Calculated properties

| compound | space group | method | R(450 nm) [%] | R(550 nm) [%] | R(633 nm) [%] | R(650 nm) [%] |
|---|---|---|---|---|---|---|
| Ca2Cu3Ge4Pd | P-4m2 | r2SCAN meta-GGA | 34 | 65 | 73 | 74 |
| Y4AlGe4 | C2/m | r2SCAN meta-GGA | 46 | 50 | 46 | 46 |